r²SCAN+rVV10 run on SiHCl3 on clean GaN(10-10), molecularly adsorbed at 1.01 per nm² (remark: not checked against measurements; at best metastable, as a reacted form is lower in r2SCAN+rVV10) finished: adsorption energy, defined as E(adsorbate/surface) − E(surface) − E(free adsorbate) = -0.74 eV
RPBE//rev-vdW-DF2 run on chd adsorbed on Mo(110) precovered with 5.3 I per nm², 1.12 nm² cell, chd: 1,3-cyclohexadiene (remark: the same calculation in rev-vdW-DF2 missed its lab check on clean surfaces; the layer rearranges into a higher form than its reference, and a lower one may exist) finished: energy of adsorption (negative = exothermic) = 1.89 eV, weakening of adsorption relative to the clean surface (positive if weaker) = 2.89 eV
optB88-vdW//rev-vdW-DF2 run on CH3 adsorbed on Si-terminated tetragonal MoSi2(112) precovered with 4.0 PF3 per nm², 1.24 nm² cell (remark: the same calculation in rev-vdW-DF2 missed its lab check on clean surfaces; the surface itself rearranges; the layer rearranges into a lower form than its reference; an adsorbed state may be short-lived; the layer has a lower arrangement that the search missed; the search may have missed a lower arrangement of the layer) finished: energy of adsorption (negative = exothermic) = -2.88 eV
rev-vdW-DF2 run on CH3 adsorbed on Ru(10-15) precovered with 1.8 PhEt per nm², 1.69 nm² cell, PhEt: ethylbenzene (remark: this method missed its lab check on clean surfaces) finished: energy of adsorption (negative = exothermic) = -2.45 eV
optB88-vdW//rev-vdW-DF2 run on Rh(EtCp)(chd) adsorbed on Rh(111) precovered with 7.6 O per nm², 1.57 nm² cell, chd: 1,3-cyclohexadiene (remark: the same calculation in rev-vdW-DF2 missed its lab check on clean surfaces; the layer rearranges into a lower form than its reference; includes a transfer of charge that depends on the cell, and is probably overstated; the layer has a lower arrangement that the search missed; the search may have missed a lower arrangement of the layer) finished: energy of adsorption (negative = exothermic) = -1.52 eV
RPBE//rev-vdW-DF2 run on SiH3Br on Si-terminated HfSi(210) (b < c < a setting) (remark: the same calculation in rev-vdW-DF2 missed its lab check; some starts fell apart, so it may be short-lived) finished: energy of adsorption (negative = exothermic) = -0.82 eV, E_f [SiH4(g)/HBr(g)/H2(g) reference] = -1.50 eV
RPBE//rev-vdW-DF2 run on SiH2I2 adsorbed on Si-terminated Mo3Si(110) with 8.9 × 10¹⁴ atoms/cm² of predeposited Si, periodic surface cell of 1.35 square nanometres (remark: the same calculation in rev-vdW-DF2 missed its lab check on clean surfaces) finished: energy of adsorption (negative = exothermic) = 0.27 eV
ωB97M-V//r²SCAN+rVV10 run on BCl3 adsorbed on fluorinated bixbyite Y2O3(111), with 9.3 F per nm², coverage 0.52 per nm², intact (remark: not checked against measurements; one of several forms of this termination) finished: adsorption energy, defined as E(adsorbate/surface) − E(surface) − E(free adsorbate) = -2.87 eV
ωB97M-V//r²SCAN+rVV10 run on GaMe3 adsorbed on bare Ge(111), with adatoms and rest atoms (2×2), coverage 0.60 per nm², intact (remark: the same calculation in r2SCAN+rVV10 missed its lab check; at best metastable, as a reacted form is lower in r2SCAN+rVV10) finished: adsorption energy, defined as E(adsorbate/surface) − E(surface) − E(free adsorbate) = -0.83 eV
r²SCAN+rVV10//rev-vdW-DF2 run on SiH3CH3 adsorbed on Si-terminated NbSi2(10-12) with 13.7 × 10¹⁴ atoms/cm² of predeposited Si, periodic surface cell of 1.53 square nanometres (remark: the same calculation in rev-vdW-DF2 missed its lab check on clean surfaces; the layer has a lower arrangement that the search missed) finished: energy of adsorption (negative = exothermic) = -0.36 eV
HSE06-D3//r²SCAN+rVV10 run on acetylacetone (enol) adsorbed on Si(111), with one F on each top Si atom, molecularly adsorbed at 0.87 per nm² (remark: not checked against measurements; an idealized termination) finished: adsorption energy, defined as E(adsorbate/surface) − E(surface) − E(free adsorbate) = -0.31 eV
HSE06-D3//r²SCAN+rVV10 run on B2H6 adsorbed on hydroxylated wurtzite ZnO(0001), with 5.6 bridging OH per nm², coverage 0.92 per nm², intact (remark: not checked against measurements; the slab has an unscreened polarization field; at best metastable, as a reacted form is lower in r2SCAN+rVV10) finished: adsorption energy, defined as E(adsorbate/surface) − E(surface) − E(free adsorbate) = -0.40 eV
r²SCAN+rVV10 in VASP run on SiH3(NiPr2) adsorbate on the clean (111) surface of aluminum, molecularly adsorbed at 0.91 per nm² (remark: this method missed its lab check) finished: adsorption energy, defined as E(adsorbate/surface) − E(surface) − E(free adsorbate) = -0.55 eV
HSE06-D3//r²SCAN+rVV10 run on Hf(NMe2)4 adsorbed on fluorinated monoclinic ZrO2(001), with 7.5 bridging F per nm², molecularly adsorbed at 0.93 per nm² (remark: not checked against measurements) finished: adsorption energy, defined as E(adsorbate/surface) − E(surface) − E(free adsorbate) = -3.39 eV
r²SCAN+rVV10 run on GaEt3 adsorbed on aminated monoclinic HfO2(001), with 3.8 bridging NH2 and 3.8 bridging OH per nm², molecularly adsorbed at 0.95 per nm² (remark: not checked against measurements; the surface is metastable, as it has a lower form) finished: adsorption energy, defined as E(adsorbate/surface) − E(surface) − E(free adsorbate) = -1.28 eV
r²SCAN+rVV10//rev-vdW-DF2 run on Si3H8(ads) on C54-TiSi2(111) (Si-term., 15.4 F/nm² preadsorbed), periodic surface cell of 1.36 square nanometres (remark: the same calculation in rev-vdW-DF2 missed its lab check on clean surfaces; the surface itself rearranges; the layer rearranges into a lower form than its reference; an adsorbed state may be short-lived; it may split as it lands; the layer has a lower arrangement that the search missed; may include a further rebuilding of the surface) finished: energy of adsorption (negative = exothermic) = -0.32 eV